rev-vdW-DF2 run on Ir(CH3C(O)CC(CH3)O)(CO)2/Ir(111) adsorption system finished: shortest iridium-iridium bond from adsorbate to surface = 2.56 angstrom, minimum bond length from adsorbed-species carbon to surface iridium = 1.99 angstrom, minimum bond length from adsorbed-species oxygen to surface iridium = 2.08 angstrom, longest C-C bond length in the adsorbate = 1.52 angstrom, Ir–O bond distance in the adsorbate = 1.99 angstrom, longest intra-adsorbate C-O bond length = 1.38 angstrom